Computed values

crystal & symmetry & functional & heat of formation [eV atom⁻¹] \\
\hline
Ir1 Sc1 Y1 Zn1 & F-43m & HSE06 hybrid DFT & -0.7 \\